According to DFT (r2SCAN), interstitial O next to a vacancy of Al in Al5W in P6322 (vacancy on the 2d Al site, in a hole beside the vacant site) (remark: not checked against measurements; probably only metastable against splitting into two defects) has a formation energy relative to the most stable O site in the extreme Al-rich limit, where a native defect has zero formation energy of 3.11 eV, a formation energy relative to the most stable O site in the extreme W-rich limit, where a native defect has zero formation energy of 2.58 eV and a formation energy above that of the most favorable O site, for chemical potentials at the middle of their allowed range of 2.85 eV.
At the RPBE level, interstitial O next to a vacancy of Hf in Al3Hf in I4/mmm (D022 structure) (remark: not checked against measurements) shows a formation energy relative to the most stable O site in the extreme Al-rich limit, where a native defect has zero formation energy of 0.00 eV, a formation energy relative to the most stable O site in the extreme Hf-rich limit, where a native defect has zero formation energy of 1.44 eV and a formation energy above that of the most favorable O site, for chemical potentials at the middle of their allowed range of 0.36 eV.
According to DFT-PBEsol, interstitial O next to a vacancy of Mo in Al8Mo3 in C2/m (vacancy on the 2a Mo site, cell with β = 101°) (remark: not checked against measurements) has a formation energy relative to the most stable O site in the extreme Al-rich limit, where a native defect has zero formation energy of 0.00 eV, a formation energy relative to the most stable O site in the extreme Mo-rich limit, where a native defect has zero formation energy of 1.10 eV and a formation energy above that of the most favorable O site, for chemical potentials at the middle of their allowed range of 0.00 eV.